Compound & Space group & System & Functional & Remark & Result & experimental value \\
\hline
Sr3CaZn2 & P4/mmm & - & r²SCAN+SOC & - & theoretical electronic band gap 0.00 eV & - \\
HfSbS$_{4}$ & - & P$_\text{S}$ (next to 2 Hf and 1 Sb) in a sheet, sublattice concentration 1/24 & HSE06 hybrid DFT & - & E$_{vac}$ − E$_{F}$ 6.00 eV & - \\
Mg2SnSiN4 & I-42m & In substituting for Si, 1 in 5 & DFT (PBEsol) & - & ΔE$_{sub}$ 5.10 eV & - \\
Al$_{3}$PAsSb(110) surface & C222$_{1}$ & 11.0-Å-thick slab & r²SCAN+D3(BJ) & - & E$_{vac}$ − E$_{VBM}$ 4.46 eV & - \\
AuF$_{2}$ & Cmce & nanosheet, 1 layer thick & rVV10 & - & E$_{vac}$ − E$_{F}$ 6.83 eV & - \\
Hf$_{4}$AlP & I422 & Nb$_\text{Hf}$, sublattice concentration 1/16 & optPBE-vdW & - & electronic density of states near the Fermi level (within about 0.4 eV) 0.479 states/eV per atom & - \\
PdNb$_{2}$S$_{6}$ & C2/m & Br$_\text{S}$ (site 2 of 3), sublattice concentration 1/18 & r²SCAN+D3(BJ)-ATM & - & electronic density of states near the Fermi level (within about 0.4 eV) 0.169 states/eV per atom & - \\
TiHf$_{2}$NbC$_{4}$(11-20) surface & R3m & 6.4-Å-thick slab & r2SCAN meta-GGA & - & surface formation energy 3.56 J/m^2 & - \\
Bi2Te3 & R3m & - & HLE17 & - & electron band mass 0.14 m_e & Bi2Te3 (tetradymite, R-3m): electron mass = 0.58 m_e (density-of-states) \\
ZrPt$_{3}$Al$_{2}$ & P6$_{3}$/mmc & - & DFT (PBEsol) & - & electronic density of states near the Fermi level (within about 0.4 eV) 0.412 states/eV per atom & - \\
MoNiAl$_{10}$ & R-3 & Rh$_\text{Ni}$, sublattice concentration 1/4 & r²SCAN+rVV10 & - & electronic density of states near the Fermi level (within about 0.4 eV) 0.460 states/eV per atom & - \\
SrPt$_{6}$Ga$_{4}$ & P-6m2 & neutral V$_\text{Ga}$ (9-fold site), 33-atom supercell, elemental reference states & PET-MAD-S 1.6 (machine-learned potential) & - & E$_{form}$ 2.17 eV & - \\
Ti$_{3}$Ru(010) surface & Immm & 4.4-Å-thick slab & DFT-LDA & - & surface formation energy 2.27 J/m^2 & - \\
VPtS$_{2}$Se$_{2}$ & C2/m & - & r²SCAN+D3(BJ) & - & theoretical electronic band gap 0.00 eV & - \\
Ta$_{3}$B$_{4}$ & Immm & Bi$_\text{Ta}$ (7-fold site), sublattice concentration 1/15 & HSE06 hybrid DFT & doubtful: it includes the strain energy of another functional's geometry & ΔE$_{sub}$ 8.08 eV & - \\
TaSeTe & P3m1 & - & r²SCAN+D3(BJ) & - & a-axis lattice constant 3.583 angstrom; lattice constant c 6.615 angstrom; crystal density 8.752 g/cm³; nearest-neighbor distance averaged over all atoms 2.659 angstrom; average interlayer spacing 6.615 angstrom & - \\
Ag4Sn2Se5 & P-1 & - & HSE06 hybrid DFT & - & electronic density of states near the Fermi level (within about 0.4 eV) 0.410 states/eV per atom & - \\
Ta$_{2}$Mo & P-3m1 & - & HSE06 hybrid DFT & - & electronic density of states near the Fermi level (within about 0.2 eV) 0.836 states/eV per atom & - \\
ZrNb2MoS8 & Pmm2 & - & vdW-DF-C09 & doubtful: a missing or small moment may come from starting with too little spin, or none & magnetic moment 0.00 μB per atom & - \\
HfGaS & P4/nmm & neutral S$_\text{Ga}$, 48-atom host supercell & r2SCAN meta-GGA & doubtful & electronic density of states near the Fermi level (within about 0.4 eV) 0.240 states/eV per atom & - \\
Ti$_{3}$CN$_{2}$ & P4/nmm & - & r2SCAN meta-GGA & - & a-axis lattice constant 3.013 angstrom; lattice constant c 12.81 angstrom & - \\
LaIr$_{2}$GeSi(100) surface & I4mm & 12.4-Å-thick slab & HISS & - & electronic density of states near the Fermi level (within about 0.2 eV) 0.240 states/eV per atom & - \\
Ti3Cr3CN5 & P3m1 & neutral N vacancy (site 4 of 5), 48-atom cell & PBEsol+DMFT & not the ground state & long-time d-shell moment in the paramagnet (maximum over sites) 2.795 μ_B; highest instantaneous on-site magnetic moment of the d electrons 3.088 μ_B & - \\
CaCu$_{12}$ & C2/m & neutral C$_\text{i}$, Ca-rich case, periodic cell with 26 atoms & r2SCAN meta-GGA & - & E$_{form}$ 1.93 eV & - \\
Ca$_{2}$MgCu$_{4}$ & I4/mcm & Cd$_\text{Mg}$, sublattice concentration 1/4 & BEEF-vdW & - & electronic density of states near the Fermi level (within about 0.4 eV) 0.467 states/eV per atom & - \\
PdAl$_{4}$Si & I4$_{1}$/amd & - & DFT-LDA & doubtful: it includes the strain energy of another functional's geometry & formation energy -0.35 eV/atom & - \\
Pd$_{2}$Sn$_{3}$(0001) surface & P6$_{3}$/mmc & 13.0-Å-thick slab & WC & doubtful: it includes the strain energy of another functional's geometry & surface formation energy 0.95 J/m^2 & - \\
NaCl-type CdTe & - & - & r2SCAN meta-GGA & - & compression modulus 54 GPa & bulk modulus = 68.7 GPa (6-coordinate, high-pressure phase) \\
IrAl$_{3}$(0001) surface & P6$_{3}$/mmc & 15.5-Å-thick slab & DFT-LDA & - & E$_{vac}$ − E$_{F}$ 3.88 eV & - \\
V$_{3}$Mo$_{5}$N$_{8}$ & P-3m1 & neutral v$_\text{Mo}$ (site 3 of 3), 32-atom host supercell & r2SCAN meta-GGA & - & average outward relaxation of the first-neighbor shell around the defect 0.003 angstrom; max. displacement of host atoms 0.170 angstrom & - \\
Ti$_{5}$MoCu$_{2}$(100) surface & I4/mmm & 11.1-Å-thick slab & WC & doubtful: it includes the strain energy of another functional's geometry & surface formation energy 2.07 J/m^2 & - \\
Sc3Te2Se2 & C2/m & (001) surface, 13.6 Å film & HSE06 hybrid DFT & - & electronic density of states near the Fermi level (within about 0.2 eV) 0.287 states/eV per atom & - \\